{"formula": "Rh(cyclo[CCHCHCHCH])(CH2CHCHCH2)/Rh(111)", "xc": "RPBE//rev-vdW-DF2", "remark": "the same calculation in rev-vdW-DF2 missed its lab check", "E_form (ref. Rh(s), CH4(g), H2(g)) [eV]": 10.99}
{"formula": "cyclo[C(CH3)(SiH2)CHCHCHCH] adsorbed on Sc/Si-terminated ScSi(010) (axes c < a < b)", "xc": "RPBE//rev-vdW-DF2", "remark": "the same calculation in rev-vdW-DF2 missed its lab check; the program warned about an electronic state", "formation energy relative to CH4(g), SiH4(g) and H2(g) [eV]": 6.86}
{"formula": "interstitial Cl in amorphous In-Zn oxide (In:Zn = 1:3)", "case": "at a site where it rests at charge -1 as a chloride ion, with Cl bonded to Zn at 2.51 Å, Zn at 2.53 Å, In at 2.71 Å, Zn at 2.75 Å, Fermi level at the conduction band minimum, against ½Cl2", "xc": "HISS", "remark": "a learned potential made the glass; not checked against measurements; one site in one model", "energy required to form the defect in charge state -1 [eV]": -0.98}
{"formula": "substitutional F at the O site in low-density amorphous InGaZnO4 (ρ = 5.24 g/cm³)", "case": "relative to half a molecule each of F2 and O2, electron chemical potential at the CBM, O site with original nearest neighbours Ga at 1.86, 1.88 Å and Zn at 2.04 Å", "xc": "r²SCAN", "remark": "a learned potential made the glass; not checked against measurements; one site in one model; in a larger cell the conduction band may take its electrons", "energy required to form the defect in charge state -1 [eV]": 0.71}
{"formula": "CH3CHCHC adsorbed on the Ru (0001) facet", "xc": "rev-vdW-DF2", "remark": "this method missed its lab check", "E_f (vs. CH4(g), H2(g)) [eV]": 2.67}
{"formula": "CH2N on Hf/N-terminated HfN(100)", "xc": "optB88-vdW//rev-vdW-DF2", "remark": "the same calculation in rev-vdW-DF2 missed its lab check; the program warned about an electronic state", "formation energy relative to CH4(g), NH3(g) and H2(g) [eV]": 0.94}
{"formula": "CHCC adsorbed on Ir(211)", "xc": "rev-vdW-DF2", "remark": "this method missed its lab check", "E_f (vs. CH4(g), H2(g)) [eV]": 3.44}
{"formula": "O_i in a-In2O3", "case": "site average, EF at the conduction-band edge, referenced to ½O2", "xc": "HSE06 (relaxed in HSE06)", "remark": "a learned potential made the glass; not checked against measurements, and a related check on crystals missed", "energy required to form the defect in charge state 0 [eV]": 0.85, "energy required to form the defect in charge state -1 [eV]": 0.73, "energy required to form the defect in charge state -2 [eV]": -0.10}
{"formula": "an interstitial O2 molecule in amorphous In-Zn oxide (In:Zn = 2:1)", "case": "at a site beside a void where it rests at charge 0 as a triplet O2 molecule, with O bonded to Zn at 2.18 Å, In at 2.62 Å, and O bonded to In at 2.59 Å, Fermi level at the conduction band minimum, against O2 gas", "xc": "HSE", "remark": "a learned potential made the glass; not checked against measurements, and a related check on crystals missed; without dispersion; one site in one model", "energy required to form the defect in charge state 0 [eV]": 2.07, "energy required to form the defect in charge state -2 [eV]": 1.19}
{"formula": "missing O atom near the interface of SiO2 with 4H-SiC(11-20)", "case": "1.7 Å into the amorphous SiO2 from interface 2, at a site bonded to 2 Si, Fermi level at the VBM of 4H-SiC, against O2 molecules", "xc": "HSE", "remark": "one site in one model; the defect moves or rebonds away from this site; not checked against measurements", "formation energy of the +2 charge state [eV]": 3.34, "formation energy of the +1 charge state [eV]": 4.48}
{"formula": "Ni(CH2CHCH)Cp adsorbed on Ni-terminated δ-Ni2Si(100) (axes b < a < c)", "xc": "rev-vdW-DF2", "remark": "this method missed its lab check", "E_form (ref. Ni(s), CH4(g), H2(g)) [eV]": 7.00}
{"formula": "SiH3SiH on Ni/Si-terminated NiSi(111)", "xc": "RPBE//rev-vdW-DF2", "remark": "the same calculation in rev-vdW-DF2 missed its lab check; some starts fell apart, so it may be short-lived", "E_f (vs. SiH4(g), H2(g)) [eV]": -0.31}
{"formula": "interstitial O in amorphous Ga-Zn-O with an Ga/Zn atomic ratio of 1/1", "case": "peroxide when q = 0, with d(O–Zn) = 1.96, 1.98 Å for one O, d(O–Ga) = 1.91 Å and d(O–Zn) = 2.17 Å for the other, εF at the CBM, O-rich limit (½O2 reference)", "xc": "DD-PBE0", "remark": "a learned potential made the glass; not checked against measurements, and a related check on crystals missed; a single hole may be bound too weakly; one site in one model", "energy required to form the defect in charge state -1 [eV]": -0.59}
{"formula": "O interstitial in amorphous In-Ga-Zn-O (In:Ga:Zn = 1:3:6)", "case": "at a site where it rests at charge 0 as a peroxide ion, with O bonded to Ga at 1.92 Å, Zn at 2.13 Å, Zn at 2.19 Å, and O bonded to Zn at 2.08 Å, Ga at 2.08 Å, Fermi level at the conduction band minimum, against ½O2", "xc": "HSE", "remark": "a learned potential made the glass; not checked against measurements, and a related check on crystals missed; one site in one model; includes a lasting rearrangement of the glass", "energy required to form the defect in charge state -2 [eV]": -1.61}
{"formula": "Mo(NH)(PF3)2 adsorbate on the mixed molybdenum/nitrogen termination of beta-Mo2N(001)", "xc": "r2SCAN+rVV10//rev-vdW-DF2", "remark": "the same calculation in rev-vdW-DF2 missed its lab check", "formation energy relative to Mo(s), HF(g), PH3(g), NH3(g) and H2(g) [eV]": -5.91}
{"formula": "CCHCHCC adsorbed on the (100) facet of RuAl with Al as the terminating layer", "xc": "RPBE//rev-vdW-DF2", "remark": "the same calculation in rev-vdW-DF2 missed its lab check", "E_f (vs. CH4(g), H2(g)) [eV]": 9.01}
{"formula": "O2 as a molecular interstitial in an amorphous oxide with cation composition In:Zn = 5:1", "case": "averaged over sites bordering voids, Fermi level at the bottom of the conduction band, O2 gas as reference", "xc": "DD-PBE0", "remark": "a learned potential made the glass; not checked against measurements, and a related check on crystals missed; without dispersion", "energy required to form the defect in charge state 0 [eV]": 1.09, "energy required to form the defect in charge state -1 [eV]": 0.40, "energy required to form the defect in charge state -2 [eV]": 0.24}
{"formula": "substitutional nitrogen impurity (N_O) in amorphous In-Ga-Zn-O of composition In:Ga:Zn = 10:1:1", "case": "O site, d(In–O) = 2.09, 2.15, 2.18 Å in the defect-free cell, EF = E_CBM, chemical potentials from ½N2 and ½O2", "xc": "HSE", "remark": "a learned potential made the glass; not checked against measurements, and a related check on crystals missed; a single hole may be bound too weakly; one site in one model", "energy required to form the defect in charge state 0 [eV]": 4.52}
{"formula": "CH3C(CH2)CH2 adsorbed on the (110) facet of Al3Ta with Al as the terminating layer", "xc": "rev-vdW-DF2", "remark": "this method missed its lab check", "E_f (vs. CH4(g), H2(g)) [eV]": 2.62}
{"formula": "acac adsorbed on Mo(111)", "case": "acac: acetylacetonate", "xc": "RPBE//rev-vdW-DF2", "remark": "the same calculation in rev-vdW-DF2 missed its lab check", "formation energy relative to CH4(g), H2O(g) and H2(g) [eV]": 4.76}
{"formula": "atomic Mo adsorbed on Si-terminated hexagonal MoSi2(10-11)", "xc": "optB88-vdW//rev-vdW-DF2", "remark": "the same calculation in rev-vdW-DF2 missed its lab check", "formation energy with solid elemental Mo as reference [eV]": 0.98}
{"formula": "interstitial O2 in a-InGaZnO with In:Ga:Zn = 3:1:2", "case": "at a site next to a void, relaxing in charge state 0 to triplet O2 with one O–Zn bond of 2.45 Å and the other O not bonded to any metal, Fermi level at the CBM, relative to O2 gas", "xc": "HSE06 (relaxed in HSE06)", "remark": "a learned potential made the glass; not checked against measurements, and a related check on crystals missed; without dispersion; one site in one model; includes a lasting rearrangement of the glass", "energy required to form the defect in charge state -1 [eV]": 0.96}
{"formula": "substitutional fluorine impurity (F_O) in amorphous In-Ga-Zn-O of composition In:Ga:Zn = 4:2:3", "case": "O site, d(In–O) = 2.07, 2.10, 2.17 Å in the defect-free cell, EF = E_CBM, chemical potentials from ½F2 and ½O2", "xc": "HISS", "remark": "a learned potential made the glass; not checked against measurements; one site in one model; the ion has left its site, so it's more like an interstitial near a neutral vacancy", "energy required to form the defect in charge state -1 [eV]": 0.05}
{"formula": "Ni(cyclo[C(CHCH3)CHCHCHCH])(EtCp) adsorbed on Al/Ni-terminated NiAl(110)", "xc": "RPBE//rev-vdW-DF2", "remark": "the same calculation in rev-vdW-DF2 missed its lab check", "E_form (ref. Ni(s), CH4(g), H2(g)) [eV]": 18.39}